Simulation summary

With r2SCAN, we obtain for HfPtS2 in R-3m a mass per unit volume of 8.982 g/cm³, an average nearest-neighbor distance ⟨d_NN⟩ of 2.323 Å, an a-axis lattice constant of 3.526 Å, a lattice parameter c of 22.54 Å and an average distance from the Pt site to its 2 nearest neighbors of 2.253 Å.
With PBEsol+SOC, we obtain for Al2BiSe in R-3m (remark: doubtful) an average Fermi velocity of 8.679 10⁵ m/s.
Calculations on TiNbGe2Si2 in C2 with LDA (VWN) yield a DOS within ~0.2 eV of E_F of 0.306 states/eV per atom.
Calculations on PbCO2Cl in C2/m (-1% biaxial strain in the (010) plane) with PBEsol yield a strain-induced change in total energy of 0.947 meV/atom and an average in-plane stress (tensile positive) of -0.970 GPa.
Calculations on InVO4 in I4_1/amd with HSE06 yield a computed E_gap of 4.27 eV.
With HSE06+D3(BJ), we obtain for Ta2HfSnSe8 in C2/m a computed E_gap of 0.00 eV.
With HISS, we obtain for PdAuIn2 in P4/mmm a computed E_gap of 0.00 eV.
Calculations on Tl2HfBr6 in C2/m with r2SCAN yield a volume per atom of 33.2 Å³/atom.
Calculations on Ga2AlP2As in P3m1 with PBEsol yield a total (electronic + ionic) dielectric constant of 12.6.
Calculations on La2WN4 in Fddd with PBEsol (remark: without LO-TO splitting) yield a highest Γ-point phonon frequency of 899 cm⁻¹.
With PBEsol, we obtain for Si4SeS5O2 in P1 a highest zone-center phonon frequency of the computed cell of 994.6 cm⁻¹ and a ΔH_mix relative to Si2S3O (C2) and Si2Se3O (C2) of 2.269 meV/atom.
With LDA, we obtain for Pb2SnBr6 in R-3m (under an applied pressure of 2 GPa) a computed direct gap E_g,dir of 1.720 eV.
Calculations on TiV2Mo in Fm-3m with PET-OMat-S (machine-learned potential) yield a volume per atom of 14.8 Å³/atom.
With PBEsol, we obtain for Ca2RuGa3 in R-3m a volume per atom of 18.5 Å³/atom.
Calculations on CdTiTeO6 in P312 with SevenNet-0 (machine-learned potential) yield a B_0 of 105 GPa.
With r2SCAN+D3(BJ), we obtain for RbBaSrO6Br in R3m a lowest q = 0 optical phonon frequency ν_opt (minus sign if imaginary) of 104.9 cm⁻¹, a relative permittivity ε_r (electronic contribution, averaged over directions) of 3.261 and a direction-averaged n(0) of 1.806.
With TM, we obtain for Ba3Hf2PbO9 in P-3m1 a volume per atom of 14.9 Å³/atom.
Calculations on YScAgIn in F-43m with SevenNet-l3i5 (machine-learned potential) yield a B_0 of 63 GPa.
With GFN1-xTB (tight binding), we obtain for InGaAlSbP4 in Pm a volume per atom of 22.1 Å³/atom.
With r2SCAN+D3(BJ), we obtain for 2H-SnS2 in P-3m1 a volume per atom of 23.0 Å³/atom.
With r2SCAN, we obtain for RbAgZnO2 in I4mm a formation energy per atom of -0.85 eV atom⁻¹.
With PBE0, we obtain for HfSe2 in Fddd a volume per atom of 26.2 Å³/atom.
Calculations on W3Rh2Pt in P3m1 with SevenNet-l3i5 (machine-learned potential) (remark: doubtful: the cell is unstable against strain in DFT) yield a shear modulus (VRH average) of 71.00 GPa, a Young's modulus (Voigt–Reuss–Hill average) of 195.8 GPa, a C11 of 365.3 GPa, a C12 of 214.9 GPa, a C13 of 191.7 GPa and a C33 of 516.5 GPa.
Calculations on NbAu2 in I4/mmm with HSE06 yield a B_0 of 172 GPa.
With LDA, we obtain for Ca2Pt3Si in R-3m a formation energy per atom of -1.03 eV atom⁻¹.
With LDA, we obtain for NbVO5 in Pmn2_1 (ε_biax = +1.6% in the (001) plane) a computed direct gap E_g,dir of 2.001 eV.
With PBEsol, we obtain for Sr2AuGe in Amm2 a volume per atom of 28.7 Å³/atom.
With vdW-DF-cx, we obtain for TiNiGa in P-62m (+1% biaxial strain in the (10-10) plane) a DOS within ~0.2 eV of E_F of 0.653 states/eV per atom.
Calculations on LiSmS2 in R-3m with HISS yield a magnetic moment per atom of 1.25 Bohr magnetons per atom.
Calculations on NiAl2 in P-3m1 with r2SCAN+rVV10 yield an ab-plane ρ × λ of 10.14 10⁻¹⁶ Ω m² and a ρλ product along [001] of 9.028 10⁻¹⁶ Ω m².
Calculations on Ga5PAs3Sb in R3m (keeping the In5PAs3Sb lattice) with HISS+SOC yield a computed E_gap of 0.00 eV.
Experiment gives ScCo (Pm-3m) a band gap of 0 eV (CsCl type, a metal, no gap). With PBEsol+DMFT, we obtain for ScCo in Pm-3m a computed E_gap of 0.00 eV.